Within PBE, orthorhombic yttrium scandium aluminum nitride (YSc₂Al₂N₅) [Immm, No. 71] is found to have an electron band mass of 0.34 m_0.

Within PBEsol, orthorhombic RuAsP [Pmn2₁, No. 31] is found to have an electron band mass of 0.69 m_0.

monoclinic ordered BiSeI₀.₇₅Br₀.₂₅ [Pm, No. 6] was studied in rev-vdW-DF2, where its electron band mass equals 0.30 m_0.

Within PBE, tetragonal ordered Cs₂.₅Rb₀.₅OBr [I4/mmm, No. 139] (remark: doubtful: the gap is so narrow that the bands may be inverted) is found to have an electron band mass of 0.34 m_0.

Within LAK, monoclinic TiGe₂O₆ [C2, No. 5] is found to have an electron band mass of 1.06 m_0.

monoclinic ordered SnS₁.₅Se₀.₅ [Cm, No. 8] was studied in rev-vdW-DF2 (remark: doubtful), where its electron band mass equals 0.38 m_0.

Within LDA, triclinic ordered Hf₀.₅Zr₀.₅BrCl₃ [P1, No. 1] (remark: doubtful) is found to have an electron band mass of 4.12 m_0.

tetragonal ScGaP₂O₈ [P-4, No. 81] was studied in PBEsol, where its electron band mass equals 0.71 m_0.

monoclinic ordered AlSb₀.₂₅P₀.₂₅As₀.₅ [Pm, No. 6] was studied in PBE, where its electron band mass equals 0.16 m_0.

A sheet of PbF4 [I4/mmm] (1 layer) was studied in r2SCAN+rVV10, where its electron band mass equals 0.97 m_0.

Ba2SrCaTi4O12 [I4/mmm] was studied in PBEsol, where its electron band mass equals 0.52 m_0.

Within r2SCAN+rVV10, rhombohedral GeBi₂Te₄ [R3m, No. 160] (remark: doubtful) is found to have an electron band mass of 0.19 m_0.